Simulation summary

Task: estimate the GGA-PBEsol result for hexagonal TmNiGe (P63/mmc, #194).
Answer: magnetic moment per atom 0.5 μB/atom

Q: What does r²SCAN give for tetragonal Nb2MnPd9 (P4/mmm, #123)?
A: The magnetic moment per atom is 0.4 μB/atom.

Q: What does r2SCAN+rVV10 give for tetragonal CsMnOSe (P4/nmm, #129) (in the unit cell of TlMnOSe)?
A: The magnetic moment per atom is 1.0 μB/atom.

Q: What does r²SCAN give for tetragonal YTa4Mn5 (P4/mmm, #123)?
A: The magnetic moment per atom is 0.4 μB/atom.

Q: What does DFT-LDA give for orthorhombic Co4Al3Ge (Pmmm, #47) (uniaxial [001] strain of -1%)?
A: The magnetic moment per atom is 0.0 μB/atom.

Task: estimate the vdW-DF result for orthorhombic IrCuO4 (Cmmm, #65).
Answer: magnetic moment per atom 0.0 μB/atom

Task: estimate the r²SCAN result for tetragonal CoNi5Ir (I4mm, #107).
Answer: magnetic moment per atom 0.9 μB/atom

Q: What does DFT-LDA give for trigonal Mo2IrO6 (P-3m1, #164) (remark: not the ground state)?
A: The magnetic moment per atom is 0.4 μB/atom.

Task: estimate the GGA-PBEsol result for elpasolite Cs2KCoF6.
Answer: magnetic moment per atom 0.4 μB/atom

Q: What does r²SCAN give for tetragonal PtPd3Ni4 (I4/mmm, #139) (biaxially strained by +1.5% in the (001) plane)?
A: The magnetic moment per atom is 0.6 μB/atom.

Task: estimate the HSE06+D3(BJ) result for Hf2VS6 (R-3) (-1.5% biaxial strain in the (0001) plane).
Answer: magnetic moment per atom 0.1 μB/atom

Q: What does r²SCAN give for trigonal Cd2NiO3 (P-3m1, #164) (up-up-down-down antiferromagnetic order)?
A: The magnetic moment per atom is 0.0 μB/atom.

Q: What does r²SCAN give for tetragonal Sc2CrAu9 (P4/mmm, #123)?
A: The magnetic moment per atom is 0.4 μB/atom.

Task: estimate the TASK result for hexagonal Gd2O3 (P-3m1).
Answer: magnetic moment per atom 2.8 μB/atom

Q: What does r²SCAN give for hexagonal FeCoPt2Ni2 (P-6m2, #187)?
A: The magnetic moment per atom is 1.2 μB/atom.

Task: estimate the vdW-DF-cx result for cubic MgCoIrSn (F-43m, #216) (biaxially strained by -1.5% in the (110) plane).
Answer: magnetic moment per atom 0.0 μB/atom

Task: estimate the r²SCAN result for PdCo2Pt5Ni2 (P2/m) (+2% uniaxial strain along [100]).
Answer: magnetic moment per atom 0.8 μB/atom

Task: estimate the DFT-LDA result for Fe2CoPt2Ni3 (Pmmm).
Answer: magnetic moment per atom 1.3 μB/atom

Task: estimate the HISS result for Fe5Al3 (Cmmm) (remark: doubtful: the cells may be in different spin or electronic states, so their differences needn't come from the stated change).
Answer: magnetic moment per atom 1.5 μB/atom

Q: What does GGA-PBEsol give for cubic Cu4As6N12O (I-43m, #217) (at 3 GPa)?
A: The magnetic moment per atom is 0.1 μB/atom.

Q: What does GGA-PBEsol give for cubic Zn2Gd (Fd-3m, #227)?
A: The magnetic moment per atom is 0.0 μB/atom.

Task: estimate the PBEsol+SOC result for Ba2IrO4 (P2/m).
Answer: magnetic moment per atom 0.1 μB/atom

Task: estimate the GGA-PBEsol result for rhombohedral Zr2IrCo (R-3m, #166) (strained +0.75% in shear between [110] and [001]).
Answer: magnetic moment per atom 0.0 μB/atom

Q: What does BEEF-vdW give for WFe3 (P4/mmm)?
A: The magnetic moment per atom is 1.5 μB/atom.

Q: What does vdW-DF2 give for orthorhombic Co2Ni2Cu3 (Imm2, #44) (at 8 GPa)?
A: The magnetic moment per atom is 0.5 μB/atom.

Q: What does HSE give for RbKMoCl4Br2 (C2) (+2.4% uniaxial strain along [001], other dimensions held)?
A: The magnetic moment per atom is 0.2 μB/atom.

Task: estimate the HSE result for gamma-MnS (P63mc, #186) (at 3 GPa) (remark: not the ground state).
Answer: magnetic moment per atom 2.5 μB/atom

Q: What does GGA-PBEsol give for rhombohedral CrRuIrGa (R3m, #160) (uniaxial [1-100] strain of +2%)?
A: The magnetic moment per atom is 0.0 μB/atom.

Q: What does DFT-LDA give for trigonal Co3CuAl2 (P3m1, #156) (at 4.5 GPa)?
A: The magnetic moment per atom is 0.3 μB/atom.

Task: estimate the GGA-PBEsol result for D019 MoCo3 (P63/mmc) (+1% biaxial strain in the (0001) plane).
Answer: magnetic moment per atom 0.2 μB/atom

Task: estimate the HSE result for trigonal MnFe2Co4Pt2 (P3m1, #156) (biaxially strained by +2% in the (0001) plane) (remark: doubtful: the cells may be in different spin or electronic states, so their differences needn't come from the stated change).
Answer: magnetic moment per atom 2.1 μB/atom

Q: What does HSE give for tetragonal CoCu4Al2 (I4mm, #107)?
A: The magnetic moment per atom is 0.3 μB/atom.